Computed values

## half-Heusler ScPdSb (F-43m), (110)-oriented surface, 6.7 Å film
PET-OMAD-S (machine-learned potential) results
surface energy: 1.33 J m-2

## hafnium oxide (Pca2_1), (100)-oriented surface, 7.8 Å film
DFT-PBE results
remark: doubtful: it includes the strain energy of another functional's geometry
surface energy: 1.20 J m-2

## Zn2SSe (P3m1), (11-20)-oriented surface, 9.9 Å film
DFT-PBE results
surface energy: 0.29 J m-2

## 2H-gallium antimonide, (10-10)-oriented surface, 11.4 Å film
DFT-PBE results
surface energy: 0.37 J m-2

## beta-GaAlO3, (100)-oriented surface, 11.8 Å film
PET-OMat-S (machine-learned potential) results
surface energy: 0.64 J m-2

## CdHgZnTe3 (Imm2), (100) surface, 6.7 Å film
PET-OMat-S (machine-learned potential) results
surface energy: 0.18 J m-2

## trigonal tellurium (P3_121), (0001)-oriented surface, 7.9 Å film
MACE-MPA-0 (machine-learned potential) results
remark: doubtful
surface energy: 0.29 J m-2

## BiSbSTe2 (Pm), (010)-oriented surface, 14.7 Å film
PET-OMat-S (machine-learned potential) results
surface energy: 0.28 J m-2